BaSr2Zn (space group P4/mmm), (110) surface, 8.4 Å film | HSE06 | E_vac − EF: 2.49 eV
SnCu3 (space group P6_3/mmc), point defect Ir_Sn, on 1 of 6 sublattice sites | LDA | near-Fermi-level density of states (DOS, window half-width ≈ 0.4 eV): 0.346 states/eV per atom
hcp calcium metal (space group P6_3/mmc), (0001)-oriented surface, film thickness 16.0 Å | HSE06 | E_vac − EF: 3.11 eV; vs measured: Ca (Fm-3m): work function = 2.8 eV (polycrystal)
Zn5Cd2Te7 (space group P1) | optB88-vdW | calculated largest spacing between adjacent energy levels near the Fermi level: 0.842 eV | calculated E_LUMO − E_HOMO: 0.842 eV
AlMn2Si (space group P4/mmm) | r²SCAN | average volume per atom: 11.6 Å^3/atom
Nb2Ta9 (space group C2/m), (100)-oriented surface, film thickness 7.7 Å | HSE06 | E_vac − EF: 3.87 eV
NaCl-type yttrium monophosphide, point defect H_i[0], Y-rich environment, 32 atoms per supercell | MS1 (remark: doubtful: it includes the strain energy of another functional's geometry) | E_form: 0.66 eV
Al2BaGe2 (space group I4/mmm), point defect Sn_Ge, on 1 of 10 sublattice sites | SOGGA (remark: doubtful: it includes the strain energy of another functional's geometry) | substitution energy E_sub: 0.39 eV
Nb2SnPtS8, free-standing 2D crystal | r²SCAN | near-Fermi-level density of states (DOS, window half-width ≈ 0.4 eV): 0.308 states/eV per atom
Ga2Ti3N (space group P4_132), point defect C_N, on 1 of 4 sublattice sites | PBEsol | substitution energy E_sub: 2.31 eV
chalcopyrite zinc tin diphosphide, point defect Br_P, 5% Br-doped | DD-r2SCANH | calculated largest spacing between adjacent energy levels near the Fermi level: 1.120 eV | calculated E_LUMO − E_HOMO: 1.120 eV; vs measured: undoped ZnSnP2 (I-42d): band gap = 1.66 eV (298 K, direct)
WGeSi (space group I4mm), neutral O interstitial, 36-atom cell, from the pure elements | r²SCAN | E_form: 1.55 eV
ordered CSi0.5Ge2.5 (space group Pm) | r²SCAN | mass density: 5.187 g/cm³ | nearest-neighbor distance averaged over all atoms: 1.995 angstrom | unit cell dimension a: 5.144 angstrom | b: 3.583 angstrom | lattice constant c: 7.213 angstrom | conventional unit-cell parameter β: 90.14 deg
AlPt5 (space group P4/mmm), (101)-oriented surface, film thickness 10.8 Å | r²SCAN | specific surface energy: 1.63 J/m2
Zn4Ag3Co (space group P4/mmm) | PBEsol | stiffness matrix element C33: 142.8 GPa | stiffness matrix element C44: 65.24 GPa | Poisson's ratio (Voigt–Reuss–Hill average): 0.338 | aggregate compressional wave velocity VP: 4.446 km/s | polycrystalline transverse sound velocity: 2.201 km/s | Debye temperature (elastic): 303.9 K
AuCs4Br3 (space group Cmmm), point defect V_Br[0] (site 2 of 2), 32-atom cell, μi = μi(pure element) | SOGGA (remark: doubtful: it includes the strain energy of another functional's geometry) | E_form: 3.90 eV
Al5P2As3 (space group C2), (100) surface, 8.8 Å film | vdW-DF-cx | calculated direct band gap: 0.618 eV
Al4ZnTi5 (space group P4/mmm), point defect V_Zn[0], 40-atom cell, μi = μi(pure element) | OFR2 (remark: doubtful: it includes the strain energy of another functional's geometry) | E_form: 2.27 eV
VMoP2 (space group P-3m1), neutral V vacancy, 36-atom cell | r²SCAN | near-Fermi-level density of states (DOS, window half-width ≈ 0.4 eV): 0.464 states/eV per atom
Mo2WS6 (space group Cm), free-standing 2D crystal, N = 2 layers | r2SCAN+D3(BJ) (remark: doubtful) | valence band maximum below the vacuum level: 5.63 eV
ZrMo3S5Te3 (space group P3m1) | HSE06+D3(BJ) | near-Fermi-level density of states (DOS, window half-width ≈ 0.4 eV): 0.140 states/eV per atom | DOS spin polarization near EF: 19.92 % | highest spin magnetic moment among all atomic sites: 0.352 μB
Sn3PtNb12 (space group Pmmm), point defect V_Sn[0] (site 1 of 2), supercell size: 32 atoms | r²SCAN | mean outward relaxation of the nearest neighbours around the defect: -0.044 angstrom | maximum host-atom displacement: 0.079 angstrom
BiSn2Ag (space group P2_1/m), (100)-oriented surface, film thickness 7.9 Å | TASK | E_vac − EF: 3.72 eV
MnAgIn2Te4 (space group I-42m), Hg substituting for In, 1 in 8 | HSE06 | total spin moment per cell: 17.75 μB | highest spin magnetic moment among all atomic sites: 4.443 μB
HfPo (space group Fm-3m), (001) surface, 11.9 Å film | PBEsol | E_vac − EF: 3.62 eV
HfAs (space group Cmcm), (001)-oriented surface, film thickness 10.9 Å | r²SCAN | near-Fermi-level density of states (DOS, window half-width ≈ 0.2 eV): 0.446 states/eV per atom
Al2CaSe4 (space group I422), (100)-oriented surface, film thickness 3.7 Å | r²SCAN | valence band maximum below the vacuum level: 6.20 eV
YAuSi (space group P63mc), (11-20) surface, 4.3 Å film | r²SCAN | calculated direct band gap: 0.427 eV
Sn2Pb3S3Te2 (space group Cm), point defect V_S[0] (site 2 of 3), supercell size: 30 atoms | LDA | calculated E_LUMO − E_HOMO: 0.000 eV
MgZrAg, (110) film, about 12 Å thick (on the ordered crystal's own axes) | HSE06 | calculated Eg: 0.00 eV
SnMgSr2 (space group Fm-3m), (110)-oriented surface, film thickness 8.5 Å | rev-vdW-DF2 (remark: doubtful) | E_vac − EF: 3.23 eV
CoLaSrH6 (space group F-43m), point defect Fe_Co, on 1 of 8 sublattice sites | vdW-DF2 | near-Fermi-level density of states (DOS, window half-width ≈ 0.4 eV): 0.296 states/eV per atom | DOS spin polarization near EF: 11.78 % | total spin moment per cell: 8.191 μB | highest spin magnetic moment among all atomic sites: 0.808 μB